First-principles data

Q: What does r2SCAN give for Mg2 Mn1 Na3 Se6 in C2/m, No. 12?
A: The calculated E_gap is 0.00 eV.

Task: estimate the HSE06 result for Ba1 Te3 Tl4 in I4/mcm, No. 140.
Answer: calculated E_gap 0.72 eV

Task: estimate the HSE06 result for Au1 Te1 Tl1 in Pmma, No. 51.
Answer: calculated E_gap 0.00 eV

Q: What does HSEsol give for Ag1 Br2 Cs1 I1 Rb1 in Pnma, No. 62?
A: The calculated E_gap is 3.81 eV.

Q: What does r2SCAN give for Cd1 Hg1 Na2 in F-43m, No. 216?
A: The calculated E_gap is 0.00 eV.

Task: estimate the HSE06 result for AgBiS2 (silver bismuth disulfide) in R-3m, No. 166.
Answer: calculated E_gap 1.10 eV
As measured, AgBiS2 (phase not stated) has a band gap of 0.9 eV (reflectivity).

Task: estimate the r2SCAN result for Rb2CuF4 in Cmce.
Answer: calculated E_gap 1.69 eV

Q: What does HSE06 give for O8 P2 Rb1 Ta1 in C2/m, No. 12?
A: The calculated E_gap is 5.09 eV.